{"compound": "amorphous indium zinc oxide with an atomic In:Zn ratio of 5:1", "system": "O atom (bonded to 4 In at 2.08 to 2.39 Å), sample 3, generated by quenching, no defect introduced", "method": "LAK on r²SCAN geometries", "remark": "such values missed their lab check; a learned potential made the glass", "¹⁷O quadrupole coupling constant (C_Q) [MHz]": -1.54}
{"compound": "amorphous gallium zinc oxide with an atomic Ga:Zn ratio of 5:1", "system": "O atom (bonded to 1 Ga and 2 Zn at 1.81 to 1.96 Å), sample 6, generated by quenching, no defect introduced", "method": "LAK on r²SCAN geometries", "remark": "such values missed their lab check; a learned potential made the glass", "¹⁷O quadrupole coupling constant (C_Q) [MHz]": 5.02}
{"compound": "amorphous indium gallium oxide with an atomic In:Ga ratio of 1:2", "system": "O atom (bonded to 1 In and 2 Ga; 3.17 Å from the defect) at interstitial H (charge -1; as H on metal; nearest metals Ga at 1.6 Å, In at 1.9 Å, Ga at 2.9 Å, Ga at 3.3 Å and In at 3.6 Å)", "method": "HSE06 on r²SCAN geometries", "remark": "such values missed their lab check; a learned potential made the glass; usually not the lowest form at this charge; the sign means little, as η is near 1", "¹⁷O quadrupole coupling constant (C_Q) [MHz]": -3.91}
{"compound": "amorphous indium gallium oxide with an atomic In:Ga ratio of 1:5", "system": "O atom (bonded to 1 In and 2 Ga at 1.83 to 2.19 Å), sample 6, generated by quenching, no defect introduced", "method": "LAK on r²SCAN geometries", "remark": "such values missed their lab check; a learned potential made the glass", "¹⁷O quadrupole coupling constant (C_Q) [MHz]": 5.46}
{"compound": "amorphous InGaZnO4 generated with a cooling rate of 3 K/ps", "system": "O atom (bonded to 2 Ga and 1 Zn; 3.51 Å from the defect) at interstitial H (charge -1; as a hydroxyl; nearest metals Ga at 2.4 Å, Ga at 2.4 Å, Zn at 2.6 Å, Ga at 3.2 Å and Ga at 3.3 Å)", "method": "r2SCAN", "remark": "such values missed their lab check; a learned potential made the glass; it may ionize in a larger cell; metals trap two of the electrons, and in HSE06 such forms are almost never as stable as charge +1", "¹⁷O quadrupole coupling constant (C_Q) [MHz]": 5.50, "electric field gradient asymmetry parameter": 0.24}
{"compound": "amorphous indium zinc oxide with an atomic In:Zn ratio of 2:1", "system": "O atom (bonded to 3 In and 1 Zn; 2.74 Å from the defect) at an O vacancy (charge +2; the missing O was bonded to 2 In and 1 Zn; nearest metals Zn at 1.5 Å, In at 2.1 Å, Zn at 2.7 Å, In at 2.9 Å and Zn at 3.1 Å)", "method": "LAK on r²SCAN geometries", "remark": "such values missed their lab check; a learned potential made the glass", "¹⁷O quadrupole coupling constant (C_Q) [MHz]": -2.78}
{"compound": "amorphous indium zinc oxide with an atomic In:Zn ratio of 1:3", "system": "O atom (bonded to 2 In and 2 Zn; 2.19 Å from the defect) at an O vacancy (charge +2; the missing O was bonded to 1 In and 2 Zn; nearest metals Zn at 2.2 Å, In at 2.2 Å, Zn at 2.2 Å, Zn at 2.5 Å and Zn at 2.8 Å)", "method": "r2SCAN", "remark": "such values missed their lab check; a learned potential made the glass", "¹⁷O quadrupole coupling constant (C_Q) [MHz]": 2.18, "electric field gradient asymmetry parameter": 0.70}
{"compound": "amorphous In-Ga oxide (In:Ga = 1:1)", "system": "O atom (bonded to 3 In; 2.77 Å from the defect) at an O vacancy holding two H (charge 0; as two H on metals; the missing O was bonded to 2 In and 2 Ga; nearest metals Ga at 2.2 Å, Ga at 2.2 Å, In at 2.3 Å, In at 2.8 Å and In at 3.4 Å)", "method": "LAK on r²SCAN geometries", "remark": "such values missed their lab check; a learned potential made the glass", "¹⁷O quadrupole coupling constant (C_Q) [MHz]": -3.01}
{"compound": "amorphous gallium zinc oxide with an atomic Ga:Zn ratio of 1:1", "system": "O atom (bonded to 2 Ga and 1 Zn; 3.72 Å from the defect) at interstitial H (charge +1; as a hydroxyl; nearest metals Ga at 2.4 Å, Zn at 2.6 Å, Ga at 3.2 Å, Zn at 3.4 Å and Zn at 3.6 Å)", "method": "LAK on r²SCAN geometries", "remark": "such values missed their lab check; a learned potential made the glass; includes a lasting rearrangement of the glass", "¹⁷O quadrupole coupling constant (C_Q) [MHz]": 5.09}
{"compound": "amorphous In-Ga-Zn oxide (In:Ga:Zn = 1:3:2)", "system": "O atom (bonded to 2 Ga and 1 Zn; 3.36 Å from the defect) at interstitial H (charge +1; as a hydroxyl; nearest metals Ga at 2.3 Å, Zn at 2.4 Å, Zn at 2.5 Å, Zn at 2.7 Å and Ga at 2.9 Å)", "method": "r2SCAN", "remark": "such values missed their lab check; a learned potential made the glass; includes a lasting rearrangement of the glass", "¹⁷O quadrupole coupling constant (C_Q) [MHz]": 4.10, "electric field gradient asymmetry parameter": 0.70}
{"compound": "amorphous indium gallium oxide with an atomic In:Ga ratio of 3:1", "system": "O atom (bonded to 4 In; 3.50 Å from the defect) at an O vacancy holding two H (charge +2; as one H on metal and a hydroxyl; the missing O was bonded to 2 In and 2 Ga; nearest metals Ga at 1.8 Å, In at 2.4 Å, Ga at 2.4 Å, In at 2.4 Å and Ga at 3.4 Å)", "method": "HSE06 on r²SCAN geometries", "remark": "such values missed their lab check; a learned potential made the glass", "¹⁷O quadrupole coupling constant (C_Q) [MHz]": 3.81}
{"compound": "amorphous In-Ga-Zn oxide (In:Ga:Zn = 1:3:6)", "system": "O atom (bonded to 2 In and 2 Zn at 1.95 to 2.27 Å), defect-free, quenched sample 6", "method": "LAK on r²SCAN geometries", "remark": "such values missed their lab check; a learned potential made the glass", "¹⁷O quadrupole coupling constant (C_Q) [MHz]": -2.32}
{"compound": "amorphous Ga-Zn oxide (Ga:Zn = 2:1)", "system": "O atom (bonded to 2 Ga and 1 Zn; 2.92 Å from the defect) at an O vacancy (charge 0; the missing O was bonded to 3 Ga; nearest metals Ga at 1.6 Å, Ga at 1.7 Å, Zn at 3.4 Å, Zn at 3.4 Å and Ga at 3.5 Å)", "method": "HSE06 on r²SCAN geometries", "remark": "such values missed their lab check; a learned potential made the glass; includes a lasting rearrangement of the glass; the sign means little, as η is near 1", "¹⁷O quadrupole coupling constant (C_Q) [MHz]": -4.57}
{"compound": "amorphous Ga-Zn oxide (Ga:Zn = 1:2)", "system": "O atom (bonded to 3 Zn; 3.96 Å from the defect) at interstitial H (charge -1; as a hydroxyl; nearest metals Ga at 2.4 Å, Zn at 2.5 Å, Zn at 2.5 Å, Zn at 2.7 Å and Zn at 2.7 Å)", "method": "r2SCAN", "remark": "such values missed their lab check; a learned potential made the glass; metals trap two of the electrons, and in HSE06 such forms are almost never as stable as charge +1; includes a lasting rearrangement of the glass", "¹⁷O quadrupole coupling constant (C_Q) [MHz]": 4.64, "electric field gradient asymmetry parameter": 0.19}
{"compound": "amorphous mixed oxide of indium, gallium and zinc in the atomic proportions 1:1:4", "system": "O atom (bonded to 2 In and 2 Zn; 2.88 Å from the defect) at an O vacancy holding one H (charge -1; as H on metal; the missing O was bonded to 1 Ga and 2 Zn; nearest metals Ga at 1.6 Å, Zn at 1.7 Å, Zn at 2.3 Å, Zn at 3.1 Å and Zn at 3.2 Å)", "method": "r2SCAN", "remark": "such values missed their lab check; a learned potential made the glass; metals trap two of the electrons, and in HSE06 such forms are almost never as stable as charge +1", "¹⁷O quadrupole coupling constant (C_Q) [MHz]": 1.32, "electric field gradient asymmetry parameter": 0.71}
{"compound": "amorphous In-Ga-Zn oxide (In:Ga:Zn = 10:1:1)", "system": "O atom (bonded to 3 In and 1 Zn at 1.95 to 2.29 Å), defect-free, quenched sample 6", "method": "r²SCAN with semicore states", "remark": "such values missed their lab check; a learned potential made the glass", "¹⁷O quadrupole coupling constant (C_Q) [MHz]": -1.30}
{"compound": "amorphous mixed oxide of indium, gallium and zinc in the atomic proportions 1:1:2", "system": "O atom (bonded to 3 Zn; to 1 In and 3 Zn without the defect; 2.92 Å from the defect) at interstitial H (charge -1; as H on metal; nearest metals Zn at 1.6 Å, In at 1.9 Å, Ga at 2.5 Å, Ga at 3.0 Å and Ga at 3.4 Å)", "method": "r2SCAN", "remark": "such values missed their lab check; a learned potential made the glass; usually not the lowest form at this charge; includes a lasting rearrangement of the glass", "¹⁷O quadrupole coupling constant (C_Q) [MHz]": 2.65, "electric field gradient asymmetry parameter": 0.55}
{"compound": "amorphous mixed oxide of indium, gallium and zinc in the atomic proportions 3:1:2", "system": "O atom (bonded to 2 In, 1 Ga and 1 Zn; 3.68 Å from the defect) at interstitial H (charge +1; as a hydroxyl; nearest metals Zn at 2.3 Å, Zn at 2.5 Å, Zn at 2.8 Å, Ga at 3.1 Å and Zn at 3.1 Å)", "method": "r2SCAN", "remark": "such values missed their lab check; a learned potential made the glass", "¹⁷O quadrupole coupling constant (C_Q) [MHz]": -2.80, "electric field gradient asymmetry parameter": 0.68}
{"compound": "amorphous indium zinc oxide with an atomic In:Zn ratio of 1:5", "system": "O atom (neighbours Zn at 1.91 Å (which has 4 O), In at 2.11 Å (5 O), In at 2.14 Å (5 O); 2.6 Å from the defect) at an O vacancy holding two H (charge 0; as two H on metals; the missing O was bonded to 4 Zn; nearest metals Zn at 1.7 Å, Zn at 2.0 Å, Zn at 2.1 Å, Zn at 2.6 Å and In at 3.1 Å)", "method": "HSE06 on r²SCAN geometries", "remark": "such values missed their lab check; a learned potential made the glass", "¹⁷O quadrupole coupling constant (C_Q) [MHz]": 3.72, "electric field gradient asymmetry parameter": 0.53}
{"compound": "amorphous mixed oxide of indium, gallium and zinc in the atomic proportions 2:1:3", "system": "O atom (bonded to 2 In and 2 Zn; 2.98 Å from the defect) at an O vacancy (charge 0; the missing O was bonded to 1 In, 1 Ga and 1 Zn; nearest metals Ga at 1.7 Å, Zn at 1.7 Å, In at 2.2 Å, In at 3.0 Å and Zn at 3.3 Å)", "method": "HSE06 on r²SCAN geometries", "remark": "such values missed their lab check; a learned potential made the glass", "¹⁷O quadrupole coupling constant (C_Q) [MHz]": -3.46}
{"compound": "amorphous indium zinc oxide with an atomic In:Zn ratio of 1:2", "system": "O atom (neighbours Zn at 1.90 Å (which has 4 O), Zn at 1.91 Å (4 O), Zn at 1.92 Å (4 O); 2.16 Å from the defect) at an O vacancy (charge 0; the missing O was bonded to 2 In and 2 Zn; nearest metals Zn at 2.1 Å, Zn at 2.2 Å, In at 2.3 Å, In at 2.6 Å and Zn at 3.3 Å)", "method": "r2SCAN", "remark": "such values missed their lab check; a learned potential made the glass", "¹⁷O quadrupole coupling constant (C_Q) [MHz]": 4.62, "electric field gradient asymmetry parameter": 0.21}
{"compound": "amorphous In-Ga-Zn oxide (In:Ga:Zn = 5:1:3)", "system": "O atom (bonded to 3 In and 1 Zn; 2.70 Å from the defect) at an O vacancy holding one H (charge -1; as H on metal; the missing O was bonded to 4 In; nearest metals In at 1.7 Å, In at 1.8 Å, In at 2.2 Å, In at 2.4 Å and Zn at 3.2 Å)", "method": "r2SCAN", "remark": "such values missed their lab check; a learned potential made the glass; it may ionize in a larger cell; metals trap two of the electrons, and in HSE06 such forms are almost never as stable as charge +1; the sign means little, as η is near 1", "¹⁷O quadrupole coupling constant (C_Q) [MHz]": -3.51, "electric field gradient asymmetry parameter": 0.96}
{"compound": "amorphous mixed oxide of indium, gallium and zinc in the atomic proportions 3:2:1", "system": "O atom (bonded to 3 In and 1 Zn; 3.01 Å from the defect) at interstitial H (charge +1; as a hydroxyl; nearest metals Ga at 2.4 Å, Zn at 2.4 Å, Zn at 2.6 Å, In at 2.6 Å and In at 2.7 Å)", "method": "LAK on r²SCAN geometries", "remark": "such values missed their lab check; a learned potential made the glass", "¹⁷O quadrupole coupling constant (C_Q) [MHz]": -1.83}
{"compound": "amorphous mixed oxide of indium, gallium and zinc in the atomic proportions 2:3:1", "system": "O atom (bonded to 2 In and 1 Ga; 3.45 Å from the defect) at an O vacancy holding one H (charge +1; as H on metal; the missing O was bonded to 2 In and 2 Ga; nearest metals Ga at 1.9 Å, Ga at 2.4 Å, In at 2.4 Å, In at 2.8 Å and In at 3.4 Å)", "method": "r2SCAN", "remark": "such values missed their lab check; a learned potential made the glass", "¹⁷O quadrupole coupling constant (C_Q) [MHz]": 4.68, "electric field gradient asymmetry parameter": 0.89}
{"compound": "amorphous Ga2O3", "system": "O atom (bonded to 3 Ga; 3.57 Å from the defect) at interstitial H (charge -1; as a hydroxyl; nearest metals Ga at 2.4 Å, Ga at 2.5 Å, Ga at 2.8 Å, Ga at 3.0 Å and Ga at 3.0 Å)", "method": "LAK on r²SCAN geometries", "remark": "such values missed their lab check; a learned potential made the glass; metals trap two of the electrons; includes a lasting rearrangement of the glass; the sign means little, as η is near 1", "¹⁷O quadrupole coupling constant (C_Q) [MHz]": -4.32}
{"compound": "amorphous mixed oxide of indium, gallium and zinc in the atomic proportions 1:4:1", "system": "O atom (bonded to 1 In and 2 Ga; to 2 Ga without the defect; 3.13 Å from the defect) at an O vacancy holding one H (charge -1; as H on metal; the missing O was bonded to 3 Ga; nearest metals Ga at 1.5 Å, Ga at 2.1 Å, Ga at 2.4 Å, Ga at 3.7 Å and Ga at 3.8 Å)", "method": "r2SCAN", "remark": "such values missed their lab check; a learned potential made the glass; metals trap two of the electrons, and in HSE06 such forms are almost never as stable as charge +1", "¹⁷O quadrupole coupling constant (C_Q) [MHz]": 5.69, "electric field gradient asymmetry parameter": 0.51}
{"compound": "amorphous In-Ga-Zn oxide (In:Ga:Zn = 1:2:1)", "system": "O atom (bonded to 2 Ga and 1 Zn; 3.22 Å from the defect) at an O vacancy holding one H (charge -1; as H on metal; the missing O was bonded to 1 In and 2 Ga; nearest metals Ga at 1.9 Å, Ga at 1.9 Å, Zn at 3.0 Å, Ga at 3.1 Å and Ga at 3.2 Å)", "method": "HSE06 on r²SCAN geometries", "remark": "such values missed their lab check; a learned potential made the glass; it may ionize in a larger cell; metals trap two of the electrons, and in HSE06 such forms are almost never as stable as charge +1; includes a lasting rearrangement of the glass", "¹⁷O quadrupole coupling constant (C_Q) [MHz]": -5.18}
{"compound": "amorphous mixed oxide of indium, gallium and zinc in the atomic proportions 4:1:1", "system": "O atom (neighbours In at 2.05 Å (which has 5 O), In at 2.10 Å (6 O), In at 2.11 Å (5 O); 2.69 Å from the defect) at interstitial H (charge -1; as H on metal; nearest metals In at 1.8 Å, In at 2.1 Å, Zn at 3.0 Å, In at 3.1 Å and In at 3.4 Å)", "method": "LAK on r²SCAN geometries", "remark": "such values missed their lab check; a learned potential made the glass; usually not the lowest form at this charge", "¹⁷O quadrupole coupling constant (C_Q) [MHz]": 4.72, "electric field gradient asymmetry parameter": 0.73}
{"compound": "amorphous indium gallium oxide with an atomic In:Ga ratio of 2:1", "system": "O atom (bonded to 2 In and 2 Ga at 1.91 to 2.52 Å), sample 4, generated by quenching, no defect introduced", "method": "r²SCAN with semicore states", "remark": "such values missed their lab check; a learned potential made the glass", "¹⁷O quadrupole coupling constant (C_Q) [MHz]": 4.07}
{"compound": "amorphous indium zinc oxide with an atomic In:Zn ratio of 1:1", "system": "O atom (bonded to 2 In and 2 Zn at 1.95 to 2.18 Å), sample 6, generated by quenching, no defect introduced", "method": "LAK on r²SCAN geometries", "remark": "such values missed their lab check; a learned potential made the glass", "¹⁷O quadrupole coupling constant (C_Q) [MHz]": 2.20}
{"compound": "amorphous In-Ga-Zn oxide (In:Ga:Zn = 2:1:1)", "system": "O atom (bonded to 1 In and 2 Ga; 3.00 Å from the defect) at an O vacancy (charge +2; the missing O was bonded to 1 In, 2 Ga and 1 Zn; nearest metals In at 1.9 Å, Ga at 2.2 Å, Zn at 2.2 Å, Ga at 2.3 Å and Zn at 2.9 Å)", "method": "HSE06 on r²SCAN geometries", "remark": "such values missed their lab check; a learned potential made the glass", "¹⁷O quadrupole coupling constant (C_Q) [MHz]": 5.12}
{"compound": "amorphous mixed oxide of indium, gallium and zinc in the atomic proportions 2:1:2", "system": "O atom (bonded to 1 In, 2 Ga and 1 Zn at 1.88 to 2.27 Å), sample 7, generated by quenching, no defect introduced", "method": "r²SCAN with semicore states", "remark": "such values missed their lab check; a learned potential made the glass; the sign means little, as η is near 1", "¹⁷O quadrupole coupling constant (C_Q) [MHz]": 1.95}